Relaxed structures from a DFT study of RhCl(CO)2 adsorbed on Si-terminated MnP-type RhSi(011) (axes b < a < c) precovered with 3.8 N(CH3)2 per nm²

They can include metastable forms and reference structures, such as a clean host or a free molecule. Learned potentials proposed many of the starting structures, and made any amorphous part.

A slab (C14ClH36N6O2Rh49Si48), relaxed in rev-vdW-DF2 with the first 48 atoms held:
156
Lattice="13.2151 0 0 -5.5688 11.9845 0 0 0 30" pbc="T T F"
Si 12.645 1.027 6
Si 5.431 1.414 6
Si 7.949 4.023 6
Si 0.735 4.41 6
Si 3.253 7.019 6
Si 9.255 7.406 6
Si -1.443 10.016 6
Si 4.559 10.403 6
Rh 10.353 0.718 6.726
Rh 1.421 2.201 6.726
Rh 5.657 3.714 6.726
Rh 9.94 5.197 6.726
Rh 0.961 6.71 6.726
Rh 5.244 8.194 6.726
Rh -3.735 9.707 6.726
Rh 0.548 11.19 6.726
Rh 3.475 0.243 6.992
Rh 7.711 1.756 6.992
Rh -1.221 3.239 6.992
Rh 3.015 4.752 6.992
Rh 7.298 6.235 6.992
Rh -1.681 7.748 6.992
Rh 2.602 9.231 6.992
Rh 6.838 10.744 6.992
Si 3.701 2.543 7.718
Si 9.702 2.93 7.718
Si -0.995 5.539 7.718
Si 5.006 5.926 7.718
Si 7.524 8.535 7.718
Si 0.31 8.922 7.718
Si 2.828 11.531 7.718
Si -4.386 11.918 7.718
Si 0.161 2.173 8.795
Si 6.162 2.559 8.795
Si 8.68 5.169 8.795
Si 1.466 5.556 8.795
Si 3.984 8.165 8.795
Si -3.23 8.552 8.795
Si -0.712 11.161 8.795
Si 5.289 11.548 8.795
Rh 6.848 0.35 9.521
Rh 11.084 1.863 9.521
Rh 2.152 3.346 9.521
Rh 6.388 4.859 9.521
Rh -2.544 6.343 9.521
Rh 1.692 7.856 9.521
Rh 5.975 9.339 9.521
Rh -3.004 10.852 9.521
Rh 4.235 1.388 9.719
Rh 8.434 2.919 9.718
Rh -0.457 4.393 9.711
Rh 3.739 5.932 9.707
Rh 8.053 7.384 9.72
Rh -0.962 8.923 9.721
Rh 3.366 10.382 9.713
Rh 7.56 11.92 9.716
Si 4.424 3.709 10.44
Si 10.456 4.073 10.449
Si 9.115 0.702 10.49
Si 1.94 1.067 10.48
Si -0.268 6.718 10.48
Si 5.755 7.088 10.483
Si 8.229 9.713 10.468
Si 1.08 10.062 10.46
Si 5.654 0.419 11.712
Si 11.653 0.789 11.721
Si 0.96 3.413 11.708
Si 7.008 3.782 11.676
Si 9.439 6.438 11.671
Si 2.258 6.83 11.709
Si 4.777 9.418 11.72
Si -2.45 9.797 11.706
Rh 3.309 0.17 12.213
Rh 7.718 1.568 12.217
Rh -1.369 3.146 12.173
Rh 3.013 4.585 12.157
Rh 7.116 6.16 12.221
Rh -1.674 7.557 12.231
Rh 2.432 9.173 12.209
Rh 6.832 10.557 12.216
Rh 5.001 2.615 12.418
Rh 9.238 4.135 12.44
Rh 0.323 5.607 12.435
Rh 8.813 8.609 12.416
Rh -0.184 10.123 12.397
Rh 0.709 1.135 12.454
Rh 4.511 7.146 12.451
Rh 4.113 11.607 12.477
Si 5.211 4.937 13.027
Si -1.967 5.311 13.029
Si 9.914 1.931 13.293
Si 2.72 2.313 13.273
Si 0.54 7.965 13.301
Si 6.55 8.326 13.305
Si -4.199 10.906 13.318
Si 1.807 11.277 13.326
H -3.308 8.674 14.823
H -0.631 11.065 14.78
H 0.586 3.236 14.929
H 11.812 0.622 14.978
N 10.275 2.055 14.995
N 2.638 2.769 14.952
N 0.766 7.79 15.018
N 6.339 8.393 15.032
H 2.732 8.541 14.956
H 6.017 10.462 15.003
N -3.852 10.703 15.012
N 1.427 11.488 15.011
H 4.699 2.423 15.224
H 8.889 3.624 15.237
H 6.641 6.333 15.334
H -1.163 7.03 15.385
H 8.954 0.048 15.524
H 1.313 0.724 15.474
C 1.466 3.351 15.58
C -3.479 9.433 15.606
C 0.112 11.236 15.579
C 11.318 1.314 15.675
C 3.848 2.897 15.742
C 2.04 8.059 15.665
C 5.986 9.623 15.713
C 9.724 3.145 15.775
H 1.614 4.432 15.771
H 4.11 3.963 15.916
C -0.224 7.231 15.921
C 6.349 7.229 15.9
H 10.487 3.926 15.983
H 2.507 7.12 16.024
C -3.998 11.771 15.983
C 2.419 11.845 16.006
H 12.088 1.998 16.078
H 4.962 9.564 16.136
H 5.349 0.118 16.182
H -2.546 9.543 16.192
H 0.12 10.349 16.241
H 8.95 9.056 16.288
H 0.132 6.287 16.377
H 5.354 7.054 16.353
H 10.914 0.731 16.527
H 1.905 8.723 16.54
H 6.682 9.835 16.547
H 7.686 0.774 16.556
H 1.258 2.863 16.553
H -3.063 11.928 16.552
H 3.726 2.407 16.724
H 9.342 2.776 16.745
H 7.074 7.368 16.724
H -0.441 7.937 16.746
H -4.796 11.535 16.714
H 2.543 11.034 16.75
O 2.47 4.981 18.756
Cl 3.859 0.899 19.137
C 2.688 4.036 19.387
Rh 3.011 2.575 20.4
C 2.371 3.516 21.861
O 1.969 4.128 22.754

A slab (C12H36N6Rh48Si48), relaxed in rev-vdW-DF2 with the first 48 atoms held:
150
Lattice="13.2151 0 0 -5.5688 11.9845 0 0 0 25" pbc="T T F"
Si 12.645 1.027 6
Si 5.431 1.414 6
Si 7.949 4.023 6
Si 0.735 4.41 6
Si 3.253 7.019 6
Si 9.255 7.406 6
Si -1.443 10.016 6
Si 4.559 10.403 6
Rh 10.353 0.718 6.726
Rh 1.421 2.201 6.726
Rh 5.657 3.714 6.726
Rh 9.94 5.197 6.726
Rh 0.961 6.71 6.726
Rh 5.244 8.194 6.726
Rh -3.735 9.707 6.726
Rh 0.548 11.19 6.726
Rh 3.475 0.243 6.992
Rh 7.711 1.756 6.992
Rh -1.221 3.239 6.992
Rh 3.015 4.752 6.992
Rh 7.298 6.235 6.992
Rh -1.681 7.748 6.992
Rh 2.602 9.231 6.992
Rh 6.838 10.744 6.992
Si 3.701 2.543 7.718
Si 9.702 2.93 7.718
Si -0.995 5.539 7.718
Si 5.006 5.926 7.718
Si 7.524 8.535 7.718
Si 0.31 8.922 7.718
Si 2.828 11.531 7.718
Si -4.386 11.918 7.718
Si 0.161 2.173 8.795
Si 6.162 2.559 8.795
Si 8.68 5.169 8.795
Si 1.466 5.556 8.795
Si 3.984 8.165 8.795
Si -3.23 8.552 8.795
Si -0.712 11.161 8.795
Si 5.289 11.548 8.795
Rh 6.848 0.35 9.521
Rh 11.084 1.863 9.521
Rh 2.152 3.346 9.521
Rh 6.388 4.859 9.521
Rh -2.544 6.343 9.521
Rh 1.692 7.856 9.521
Rh 5.975 9.339 9.521
Rh -3.004 10.852 9.521
Rh 4.237 1.389 9.72
Rh 8.43 2.927 9.718
Rh -0.456 4.392 9.704
Rh 3.737 5.929 9.712
Rh 8.049 7.381 9.718
Rh -0.957 8.916 9.72
Rh 3.364 10.381 9.715
Rh 7.563 11.923 9.71
Si 10.454 4.078 10.439
Si 8.243 9.701 10.448
Si 9.107 0.711 10.479
Si 1.945 1.089 10.479
Si 4.411 3.721 10.457
Si -0.258 6.708 10.482
Si 5.752 7.065 10.489
Si 1.081 10.058 10.467
Si 5.657 0.407 11.708
Si 11.644 0.81 11.711
Si 0.981 3.425 11.708
Si 6.953 3.805 11.714
Si 9.432 6.448 11.677
Si 2.269 6.802 11.719
Si 4.761 9.401 11.722
Si -2.399 9.772 11.672
Rh 3.299 0.166 12.23
Rh 7.715 1.574 12.21
Rh -1.37 3.166 12.153
Rh 3.035 4.572 12.205
Rh 7.125 6.161 12.215
Rh -1.672 7.548 12.223
Rh 2.435 9.147 12.214
Rh 6.817 10.57 12.171
Rh 0.689 1.156 12.434
Rh 4.997 2.599 12.394
Rh 9.219 4.137 12.419
Rh 0.321 5.604 12.448
Rh 8.812 8.62 12.438
Rh -0.166 10.12 12.416
Rh 4.532 7.122 12.476
Rh 4.115 11.605 12.455
Si -1.978 5.303 13.026
Si -4.185 10.938 13.027
Si 9.907 1.942 13.269
Si 2.735 2.347 13.293
Si 5.205 4.892 13.322
Si 0.533 7.947 13.302
Si 6.529 8.305 13.288
Si 1.829 11.275 13.318
H 5.944 2.569 14.779
H -0.564 11.075 14.821
H 11.674 0.43 14.919
H 2.35 4.581 14.949
N 10.324 2.043 14.963
N 2.489 2.483 15.015
N 5.536 4.628 15.013
N 0.693 7.794 15.031
H 2.678 8.456 14.996
N 6.49 8.671 14.996
H 4.557 9.492 14.97
N 1.495 11.484 15.017
H 8.486 8.042 15.242
H 9.083 3.717 15.263
H -1.279 7.136 15.345
H 2.611 0.415 15.378
H 9.044 0.006 15.49
H 5.265 6.643 15.527
C 11.409 1.286 15.558
C 5.834 3.325 15.577
C 0.186 11.278 15.605
H 12.317 1.911 15.682
C 9.93 3.199 15.741
C 2.188 3.75 15.655
C 1.958 8.017 15.702
C 5.393 9.336 15.667
H 10.759 3.935 15.841
C 7.712 8.621 15.772
C 2.386 1.348 15.913
C -0.34 7.266 15.901
H 1.131 3.786 15.991
C 5.475 5.679 16.008
H 8.12 9.638 15.962
H 5.705 10.327 16.05
C 2.514 11.821 15.99
H 6.783 3.358 16.147
H 2.384 7.066 16.083
H 5.433 0.196 16.161
H 5.035 2.987 16.266
H -0.048 6.288 16.334
H 0.186 10.425 16.312
H 1.371 1.266 16.351
H 7.817 0.76 16.543
H 2.829 3.907 16.544
H 5.028 8.745 16.532
H 11.12 0.906 16.558
H 6.435 5.767 16.554
H 1.84 8.702 16.564
H -0.53 7.962 16.741
H 2.636 11.008 16.733
H 3.103 1.448 16.751
H 9.623 2.893 16.759
H 4.682 5.474 16.755
H 7.531 8.14 16.752
